Calculated properties

## α-Al2O3, Ni at an interstitial site, charge +1, spin 1/2, about Ci symmetry, nucleus: Al with 6 O at 1.84 to 2.01 Å and 1 Ni at 2.18 Å, 2.18 Å from the atom with the most spin, mean of 2 alike
DFT-HSE06 results
remark: the isotropic part lacks core polarization
²⁷Al isotropic hyperfine coupling constant: -15.7 MHz
²⁷Al anisotropic hyperfine constant b (A∥ = a + 2b): 0.91 MHz

## bare (0001) face of beta-Si3N4, surface N atom (bonded to 2 Si, and to Si of the adsorbate; 0.3 Å below the adsorbate-free surface's top heavy atom) beside intact adsorbed SiHCl3, surface concentration Γ = 0.67 nm⁻²
r2SCAN+rVV10 results
remark: the surface is metastable, as it has a lower form; at best metastable, as a reacted form is lower
minimum N–Si bond length: 1.73 Å
maximum N–Si bond length: 1.77 Å
N–Si(ads) bond length: 1.70 Å

## the sublimation 1/2 Al2(C5H10N)2(Me)4(s) → AlC7H16N(g) (C5H10N has SMILES [NH-]C1CCCC1), molecular crystal, space group P41212, 4 formula units per primitive cell
rev-vdW-DF2 results
remark: this method missed its lab check on differences between like compounds; this functional's sublimation energies depend on the pseudopotentials
static-lattice sublimation energy: 180.8 kJ/mol
molar enthalpy of sublimation at T = 298 K: 174.6 kJ/mol

## interstitial N in the subsurface of Al/Ni-terminated NiAl(110), weakest-bound of 4 N_ads per cell (5.7 nm⁻²) taken to its lowest-energy N_sub site ≤ 2.15 Å deep, the rest remaining N_ads
BEEF-vdW on rescaled rev-vdW-DF2 geometries results
remark: the same calculation in rev-vdW-DF2 missed its lab check on pure metals
energy relative to adsorbed N: 0.61 eV

## Se-doped AlN (P63mc, 1.39% of N sites substituted, 6.7×10²⁰ cm⁻³), periodic array of neutral dopants, at the undoped r2SCAN lattice, site symmetry m
DFT-r2SCAN results
remark: not checked against measurements
mean bond distance between the selenium atom and its first neighbours: 2.311 Å
shortest distance from Se to an atom in its first coordination shell: 2.280 Å
longest first-neighbour distance around the selenium atom: 2.357 Å
Se offset from the regular lattice position: 0.11 Å
magnetic moment per impurity atom: 1 μ_B
average distance from the original host atom to its nearest neighbors before substitution: 1.891 Å

## perovskite (BaTiO3)_8 containing 1 Ba-site Na and 1 O-site F, most stable of the configurations tested, unstressed, P1 space group
r2SCAN+rVV10 results
remark: not checked against measurements; functionals give different space groups
max. O displacement from ideal site: 0.07 Å
max. F displacement from ideal site: 0.03 Å

## TiSi2O6 glass, reaction Si-O + NH3 → Si-NH2 + H-O of one molecule with one Si-O bond, one reaction site chosen for a low transition state: 1.64 Å bond, attacked Si 4-fold coordinated by O, leaving O linked to 1 Si and 1 Ti at 140° from the bond
r2SCAN+rVV10 results
remark: this method missed its lab check on reaction energies; a learned potential made the glass; the search is unsure in glasses with a metal
reaction energy relative to the gas-phase molecule and the pristine glass (negative = exothermic): -0.70 eV

## amorphous indium gallium zinc oxide with an atomic ratio of In:Ga:Zn = 2:1:2, O atom (bonded to 1 In, 1 Ga and 1 Zn at 1.85 to 2.07 Å), undefected host, quenched structure no. 6
DFT-r2SCAN results
remark: such values missed their lab check; a learned potential made the glass
electric quadrupole coupling constant C_Q of the O-17 nucleus: 5.14 MHz
η (EFG): 0.41

## Si (space group Fd-3m), Ta on Si's site at the Frank partial of interstitial type, Burgers vector 1/3⟨111⟩, line along ⟨110⟩, fault plane (111), core structure: 5/7 ring, with every atom fourfold, one defect per 15.4 Å of line
HSE06 on r2SCAN geometries results
remark: the same calculation in r2SCAN missed its lab check
dislocation binding energy for a Fermi level 0.19 eV above the valence band maximum, positive if attractive: 2.08 eV
dislocation binding energy for a Fermi level 0.8 eV above the valence band maximum, positive if attractive: 2.15 eV

## pristine Rh(111) slab, band of the C-C stretch of CH bonded to two C and Rh (mixed with the bend of CH bonded to two C and Rh; the highest in wavenumber of 3 such; 2 modes per cell) at the reacting site after the step RuCp2 → Ru(C5H5)* + C5H5*, cell area 1.0 nm²
rev-vdW-DF2 results
remark: not checked against measurements; the product may have lower forms
infrared intensity per cell for polarization perpendicular to the surface: 0.0 km/mol

## hafnium nitride (HfN) (space group Fm-3m), freestanding 2.93 nm (100) film, number of atomic layers: 13, T: 300 K, transport axis: [001]
DFT-r2SCAN results
remark: not checked against measurements
ballistic conductance normalised to width: 35.4 G₀/nm
ballistic conductance per unit cross-sectional area: 0.936 ×10¹⁵ S/m²
per-area ballistic conductance ratio (G/A)/(G/A)_bulk: 0.874
σ/σ_bulk (same constant τ): 0.786

## a-In-Zn-O (cation ratio In:Zn = 1:5), O atom (neighbours Zn at 1.90 Å (which has 4 O), Zn at 1.90 Å (4 O), In at 2.09 Å (6 O)), defect-free, melt-quenched sample 3, broadened by 1 eV, energy scale aligned to the experimental peak of ZnO
r2SCAN with a full core hole results
remark: such values missed their lab check; a learned potential made the glass
leading-edge position of the O K-edge XAS at σ_abs = 0.25 Mb: 531.52 eV
centroid energy of the O K-edge absorption spectrum between 528 and 548 eV: 538.43 eV
1st peak energy in O K-XANES (of 3 peaks): 534.7 eV
O K-edge NEXAFS peak energy (2nd peak out of 3): 536.9 eV
energy of the 3rd of 3 peaks in the O K-edge XAS spectrum: 544.9 eV

## amorphous indium gallium zinc oxide with an atomic ratio of In:Ga:Zn = 4:2:3, O atom (neighbours In at 2.11 Å (which has 5 O), In at 2.11 Å (5 O), In at 2.12 Å (5 O); 2.59 Å from the defect) at an O vacancy (charge +2; the missing O was bonded to 4 In; nearest metals In at 2.3 Å, In at 2.5 Å, In at 2.6 Å, Zn at 3.2 Å and In at 3.4 Å)
LAK on r2SCAN geometries results
remark: such values missed their lab check; a learned potential made the glass
electric quadrupole coupling constant C_Q of the O-17 nucleus: 5.28 MHz
η (EFG): 0.37

## a single Bi adatom at a B step (with a triangular microfacet) of Pd(111)
transition-state theory on RPBE with PBEsol's prefactor results
remark: the same calculation in r2SCAN+rVV10 missed its lab check on barriers; the slab's magnetism may be an artefact; the prefactor is assumed, and may be tenfold off
step-edge exchange rate per path for adatom descent at 25 °C: 5.1e+09 s⁻¹
step-edge exchange rate per path for adatom descent at 100 °C: 1.6e+10 s⁻¹
step-edge exchange rate per path for adatom descent at 250 °C: 5.9e+10 s⁻¹

## α-cristobalite SiO2(101) with 4.9 single Si-OH groups per nm², reaction O-Hf(NEtMe)3* + iPrOH → O-Hf(NEtMe)2(OiPr)* + HNEtMe (co-reactant's ligand exchange; following O-H* + Hf(NEtMe)4 → O-Hf(NEtMe)3* + HNEtMe; the grafted Hf is bonded to one O and one OH of the surface), 1.63 nm² surface cell
transition-state theory on ωB97M-V//r2SCAN+rVV10 results
remark: r2SCAN+rVV10 missed its lab check on barriers; the products lie above the transition state
lg(k/s⁻¹), adsorbed state → TS, at 100 °C: 9.7
lg(k/s⁻¹), adsorbed state → TS, at 200 °C: 10.4
lg(k/s⁻¹), adsorbed state → TS, at 300 °C: 10.8
lg(k/s⁻¹), adsorbed state → TS, at 400 °C: 11.1

## Ge(100)-(2×1), with one OH and one H on each dimer, and every OH on the same side of the row, band of the bend of OH bonded to Ge (mixed with the antisymmetric N-C stretch of CH3 bonded to N; rock of CH3 bonded to N; one mode per cell) at the reacting site after the step O-H* + Hf(NMe2)4 → O-Hf(NMe2)3* + HNMe2, 1.3 nm² cell
r2SCAN+rVV10 results
remark: the product may have lower forms
ν̃_harm: 1132 1/cm

## titanium silicide (TiSi2) (space group Cmcm), Cr at an interstitial site
optB86b-vdW on r2SCAN geometries results
remark: not checked against measurements
dissolution energy of Cr, referenced to bulk Cr: 1.83 eV

## adsorbed MoO2 on Si-terminated Mo3Si(110) carrying 11.8 pre-adsorbed O per nm², surface cell area 1.35 nm²
r2SCAN+rVV10//rev-vdW-DF2 results
remark: the same calculation in rev-vdW-DF2 missed its lab check on clean surfaces; the surface itself rearranges; the layer rearranges into a higher form than its reference, and a lower one may exist; the layer has a lower arrangement that the search missed
ΔE_ads (negative for stable adsorption): -5.75 eV
change in adsorbate binding energy from the clean surface (positive = weakened, negative = strengthened): 0.19 eV

## wurtzite GaN with Zn on 16.7% of the cation sites and Sn on 16.7% of the cation sites, stress-free, one quasi-random Ga32Zn8Sn8N48 cell, uniform polarization reversal through the layered hexagonal structure
r2SCAN+rVV10 results
volume per cation site at the transition state: 23.54 Å^3
c/a ratio at the transition state: 1.420
calculated band gap (at the transition state): 0.68 eV

## bare GaAs(110), B atom (bonded to 3 Cl, and to As of the surface) of intact adsorbed BCl3, coverage 0.74 per nm²
r2SCAN on r2SCAN+rVV10 geometries results
net Bader charge of the boron atom in the ground state: 1.59 e
Q_Bader of B (final state, incl. core-hole charge): 0.25 e
increase in the adsorbate's Bader electron population with the core hole (an overestimate of the charge transfer): 0.78

## nickel silicide (NiSi2) (space group Fm-3m), Cl randomly substituted for Si, defect-to-lattice-site ratio 5.8:100, corresponding to 9% of the silicon positions
DFT-PBEsol results
remark: many defects may have changed form on relaxing
atomic RMSD from ideal lattice sites: 0.31 Å
greatest principal strain in any simulation cell with respect to the perfect crystal of equal volume, uncertain by ≤2 points: 0.9 %

## bixbyite In2O3 (space group Ia-3), Er atom occupying an In lattice site, In(C2) site, q = +2, without phonon-carrier scattering, n_def = 1e20 cm⁻³
PBEsol (partly with r2SCAN force constants) + T-matrix and Boltzmann transport results
remark: the same calculation in r2SCAN missed its lab check on dopants that give free carriers; the defect's scattering is probably a little low
lattice thermal conductivity reduction at 300 K: 19 %
added lattice thermal resistivity Δ(1/κL) at 300 K: 18 m K/kW

## hydroxylated monoclinic ZrO2(-111), with 4.5 bridging OH per nm², surface Zr atom (bonded to 6 O, and to N of the adsorbate; 1.6 Å below the adsorbate-free surface's top heavy atom) beside intact adsorbed NH3, coverage 0.75 per nm²
r2SCAN ΔSCF on r2SCAN+rVV10 geometries results
remark: its lab check passed, but had no case like this; its calibration, in a metal, may not carry over; a bond of the surface opens; less sure for a transition metal in a compound
Zr 3d5/2 core ionization energy (relative to the vacuum level of the surface with no adsorbate, calibrated using one experimental peak): 185.78 eV

## m-HfO2, S–F defect pair (S_O–F_i), most favourable atomic arrangement for each defect charge
DFT-HSE06 results
remark: not checked against measurements
variation in defect formation energy with Fermi level at the top of the valence band, charge state -1, isotropic volume change of -1.5%: 174 meV
variation in defect formation energy with Fermi level at the top of the valence band, charge state -1, isotropic volume change of +1.5%: -150 meV
change in defect formation energy at -2% biaxial strain in the (001) plane for charge state -1, with the Fermi level at the VBM: 520 meV
change in defect formation energy at +2% biaxial strain in the (001) plane for charge state -1, with the Fermi level at the VBM: -470 meV
change in defect formation energy at -1% strain under uniaxial stress along [100], charge state -1, Fermi level at the VBM: 48 meV
change in defect formation energy at +1% strain under uniaxial stress along [100], charge state -1, Fermi level at the VBM: -58 meV